According to DFT (r2SCAN), perovskite-type Rh3HoB has an optical dielectric constant (real part, 633 nm) of 14 and an ε″(633 nm) of 27.